First-principles data

At the RPA+ on r²SCAN's orbitals level, He migration by the interstitial mechanism in SiC (4H, charge 0) (remark: this method missed its lab check) shows a diffusion barrier in the (0 0 1) plane of 2.17 eV.
At the r²SCAN+rVV10 level, AlSbO₃ (#19) shows a layer exfoliation energy of 23.2 meV Å⁻², an exfoliation energy of 63 meV atom⁻¹ and an exfoliation energy of the unrelaxed monolayer of 31.1 meV Å⁻².
According to r²SCAN+rVV10, Cd(NH2)I (Pmma) has a monolayer thickness between outermost atomic centers of 3.89 angstrom, a bulk interlayer spacing of 6.07 angstrom and a distance of closest approach between atoms of different layers of 2.92 angstrom.
At the HSE06 level, AgSnF₅(110) (#15) (outermost layer Ag, subsurface F, from the bulk band edges) shows a VBM depth below vacuum of 8.3 eV.